First-principles data

MnP-type FeP (Pnma), +2% biaxial strain in the (010) plane
functional: GGA-PBEsol
remark: doubtful
density of states within about 0.2 eV of the Fermi level: 0.203 states/eV per atom

Ti4MoN5 (No. 166), (0001) in-plane biaxial strain of -1%
functional: GGA-PBE
strain normal to the (0001) plane: 0.807 %

CdHgZnSe3 (No. 44), uniaxial strain ∥ [100]: -2.25%
functional: Stillinger-Weber (force field)
energy relative to the unstrained cell: 3.184 meV/atom
uniaxial stress, positive in tension: -1.723 GPa

Ag2S (Pn-3m)
functional: PW91
remark: doubtful: it includes the strain energy of another functional's geometry
formation energy: -0.07 eV/atom
experiment: Ag2S (P21/c): formation enthalpy -32.6 kJ/mol